Computed values

We ran DFT-PBEsol on cubic scandium aluminum germanide Sc₂AlGe (space group Fm-3m, #225) and found that its density is 4.21 g/cm³ and its states at Fermi level is 0.72 per eV per atom.
When NaLi2H3 (space group C2/m) is calculated with DFT-r2SCAN, the density is 1.10 g/cm³, the energy above competing phases is 42 meV/atom and the cohesive energy is 2.24 eV/atom.
When orthorhombic potassium hafnium fluoride KHfF₅ (space group Pnma, #62) is calculated with DFT-r2SCAN, the density is 4.55 g/cm³ and the cohesive energy is 5.51 eV/atom.
We ran DFT-r2SCAN on trigonal Hf1 S1 Se1 (space group P3m1, #156) and found that its density is 6.40 g/cm³, its energy above competing phases is 2 meV/atom and its cohesive energy is 5.63 eV/atom.
We ran DFT-PBE on rock-salt NbC (space group Fm-3m) and found that its density is 7.72 g/cm³, its energy above competing phases is 24 meV/atom, its cohesive energy is 7.97 eV/atom and its states at Fermi level is 0.37 per eV per atom. In the lab, NbC (Fm-3m) shows a density of 7.82 g/cm³ (face-centred cubic) and a cohesive energy of 8.25 eV per atom (NaCl type).
We ran DFT-r2SCAN on Mg2SnS4 (space group I4/mmm) and found that its density is 3.47 g/cm³, its cohesive energy is 3.68 eV/atom and its states at Fermi level is 0.115 per eV per atom. Measurements on Mg2SnS4 (orthorhombic, Pnma) find a density of 3.237 g/cm³ (single crystal, calculated from X-ray cell).
When orthorhombic YPtAl intermetallic (space group Pnma, #62) is calculated with DFT-r2SCAN, the density is 8.78 g/cm³, the energy above competing phases is -71 meV/atom, the cohesive energy is 5.71 eV/atom and the states at Fermi level is 0.47 per eV per atom.
When Cs2AgSbBr6 double perovskite (space group Fm-3m) is calculated with r2SCAN+rVV10, the density is 4.69 g/cm³, the energy above competing phases is -4 meV/atom and the cohesive energy is 2.88 eV/atom.
When Ga2(CN2)3 (space group R-3c) is calculated with DFT-r2SCAN, the density is 3.43 g/cm³, the energy above competing phases is 171 meV/atom and the cohesive energy is 5.26 eV/atom.
When PbHf2O5 (space group Amm2) is calculated with DFT-r2SCAN, the density is 9.47 g/cm³, the energy above competing phases is 70 meV/atom and the cohesive energy is 6.81 eV/atom.
We ran rev-vdW-DF2 on rhombohedral Ge1 Sb1 Te1 (space group R-3m, #166) and found that its density is 5.90 g/cm³, its energy above competing phases is 39 meV/atom and its states at Fermi level is 0.12 per eV per atom.
When tetragonal HgPb intermetallic (space group P4/mmm, #123) is calculated with DFT-r2SCAN, the density is 12.34 g/cm³, the energy above competing phases is 41 meV/atom, the cohesive energy is 1.60 eV/atom and the states at Fermi level is 0.46 per eV per atom.
When monoclinic ordered Mg₀.₅Zn₁.₅TiO₄ (space group Cc, #9) is calculated with DFT-r2SCAN, the density is 4.93 g/cm³ and the cohesive energy is 5.29 eV/atom.
We ran DFT-r2SCAN on tetragonal Al1 Ge1 K1 O4 (space group I-4, #82) and found that its density is 3.02 g/cm³ and its cohesive energy is 5.26 eV/atom.
When tetragonal lithium cobalt phosphide LiCo₂P₂ (space group I4/mmm, #139) is calculated with DFT-r2SCAN, the density is 5.06 g/cm³, the cohesive energy is 4.18 eV/atom and the states at Fermi level is 0.429 per eV per atom.
When rhombohedral GeTe is calculated with vdW-DF3-opt2, the density is 6.07 g/cm³. Measurements on it find a density of 6.14 g/cm³.